DFT results

HSE06 run on Cu3Nb2O8 in P-1, triclinic, Cu-site Ca (CaCu) (site 1 of 2), 1/6 substitution (remark: not the ground state; doubtful: it includes the strain energy of another functional's geometry) finished: ΔE_sub = -4.65 eV
r²SCAN+D3(BJ) run on Ag2Bi2O2SSe in P4mm, tetragonal, S-site P (PS), 1/4 substitution finished: lattice constant a = 3.949 Å, c = 9.311 Å, ⟨d⟩ from the doped site to its 4 NNs = 2.570 Å, volumetric strain based on volume per atom = 0.242 %
PBEsol+DMFT run on Y2RuCo in P4/mmm finished: largest long-lived d-shell local moment in the paramagnetic state = 0.394 μB, largest instantaneous d-electron local moment = 1.485 μB
PBEsol run on Sc8P3S4 in C2/m, monoclinic, P-site As (AsP) (site 2 of 2), 1/6 substitution finished: ΔE_sub = 0.48 eV
r2SCAN run on Al2GaP2As in Imm2, orthorhombic, (0 1 0) surface, 3.9 Å thin film finished: nearest-neighbor distance averaged over all atoms = 2.305 Å, separation of the film's two opposite outermost atomic planes = 3.043 Å, shortest nearest-neighbor distance = 2.278 Å
r2SCAN run on Au4Zn in R-3m, rhombohedral, (0001) surface, 11.4 Å thin film finished: surface energy per unit area = 0.77 J/m²
HSE06 run on hexagonal gallium(III) nitride, Ga-site Re (ReGa), 6.25% Re doping finished: theoretical maximum bandgap in the neighbourhood of the Fermi energy = 2.450 eV, theoretical energy separation between the highest filled and lowest empty states = 0.716 eV; vs measured: undoped GaN (wurtzite, P63mc): band gap 3.5 eV (300 K)
r²SCAN+SOC run on Zr5Sn4 in P63/mcm, hexagonal, Zr-site Hf (HfZr) (7-fold site), 1/20 substitution finished: N(E) within ~0.4 eV of E_F = 0.548 states/eV per atom